Simulation summary

Task: estimate the r²SCAN+rVV10 result for quartz-type gallium arsenate.
Answer: crystallographic density D_x 4.34 g/cc and cohesive energy (E_coh) 4.60 eV atom⁻¹
Measurements on it find a density of 4.2 g/cm³ (hexagonal).

Q: What does r²SCAN give for trigonal K1 S6 Sc3 Zr2 (P-3m1, #164)?
A: The crystallographic density D_x is 3.93 g/cc, the E_hull (compound itself excluded from the hull) is 101 meV atom⁻¹, the cohesive energy (E_coh) is 5.41 eV atom⁻¹ and the DOS at the Fermi level is 0.40 per eV per atom.

Q: What does GGA-PBEsol give for Ag2ZnF4 (Pbam)?
A: The crystallographic density D_x is 6.55 g/cc and the E_hull (compound itself excluded from the hull) is 18 meV atom⁻¹.

Task: estimate the r²SCAN result for Sr2PtGeO6 (R-3).
Answer: crystallographic density D_x 7.59 g/cc, E_hull (compound itself excluded from the hull) 93 meV atom⁻¹ and cohesive energy (E_coh) 5.03 eV atom⁻¹